Si:C (Fd-3m, [C] = 2.3×10²⁰ cm⁻³, 0.463% of Si sites), ordered array of charge-neutral dopants, undoped r2SCAN cell parameters, dopant point group -43m
functional: DFT-r2SCAN
remark: not checked against measurements
mean radius R1 of the first coordination shell of C: 2.017 angstrom
C offset from the regular lattice position: 0.00 angstrom
average nearest-neighbor distance of the replaced atom in the undoped crystal: 2.357 angstrom

Si₃Ge:C (P-4m2, [C] = 3.8×10²⁰ cm⁻³, 3.12% of Ge sites), ordered alloy, periodic neutral dopants on -42m-symmetry sites, pristine r2SCAN cell
functional: DFT-r2SCAN
remark: not checked against measurements
mean radius R1 of the first coordination shell of C: 2.030 angstrom
C offset from the regular lattice position: 0.00 angstrom
average nearest-neighbor distance of the replaced atom in the undoped crystal: 2.396 angstrom